DFT results

[HSE] Sc₅GaTe₄ (scandium gallium telluride) (I4/m, No. 87), (110) face, 12.9 Å thick film: computed band gap = 0.00 eV
[GGA-PBEsol] intermetallic SrRhNiGa₂ (I4̄m2, No. 119): computed band gap = 0.00 eV